First-principles data

## Sr2AsI, film, in (11-20) orientation,, about 9 Å thick (on the ordered crystal's own axes), with N for the outermost As
HSEsol results
VBM depth below vacuum: 3.04 eV

## Ga3P2As in #9, (010) facet, 17.5 Å film
LDA results
VBM depth below vacuum: 5.33 eV

## Sr2Sn, (001) film, about 10 Å thick
r²SCAN results
VBM depth below vacuum: 2.58 eV

## chalcopyrite CuBSe2 in #122, (110) facet, 5.6 Å film
TASK results
VBM depth below vacuum: 5.27 eV